DFT results

According to an optimally tuned hybrid with spin-orbit coupling, RbLa2Ti2NbO10 (space group P4mm) has a calculated band gap of 4.03 eV.
At the HSE06+D3 level, HgCd2Se2S (space group Cmc21) shows a calculated band gap of 1.25 eV.
According to DFT-HSE06, SrSiTeO6 (space group P312, trigonal) has a calculated band gap of 5.57 eV.
According to evGW0, C4N4Te (space group P212121, orthorhombic) has a calculated band gap of 4.12 eV.
At the DFT-HSE06 level, Ca2GeS4 (space group Pnma) shows a calculated band gap of 3.71 eV.
According to DFT-r2SCAN, HoPt4 (space group Imma, orthorhombic) (remark: 4f levels left out) has a calculated band gap of 0.00 eV.
According to r2SCAN+rVV10, Pt8Au (space group P-3m1, trigonal) has a calculated band gap of 0.00 eV.
At the DFT-HSE06 level, SrTe2 (space group I4/mcm, tetragonal) shows a calculated band gap of 0.89 eV.
At the HSE06+D3 level, CuAu-ordered InAlAs2 (space group P-4m2, tetragonal) shows a calculated band gap of 1.74 eV.
At the DFT-HSE06 level, Ag4Bi2O5 (space group Pnna, orthorhombic) shows a calculated band gap of 2.84 eV.
At the G0W0 with spin-orbit coupling level, GeNb2O6 (space group C2/c) shows a calculated band gap of 3.41 eV.
At the DFT-r2SCAN level, ThGe2 (space group Cmcm, orthorhombic) shows a calculated band gap of 0.00 eV.